First-principles data

formula; space group; system; functional; remark; κ_L (300 K, defect mass perturbation only) [W/m-K]
ZnTe; F-43m; Al_{Zn} center, charge +1, no free-carrier scattering, 1e20 defects/cm³; HSE06 (partly with r²SCAN force constants) + T-matrix and Boltzmann transport; the same calculation in r2SCAN missed its lab check on dopants that give free carriers; 17.1
4H-SiC; -; Nb_{Si} center, 4H polytype, quasi-cubic (k) Si site, charge -1, 2 unpaired electrons, no free-carrier scattering, 1e20 defects/cm³, averaged over directions; r²SCAN + T-matrix and Boltzmann transport; "this method missed its lab check on dopants that give free carriers; leaves out scattering by the defect's spin or reorientation; rough, as its electronic state depends on the k-points"; 195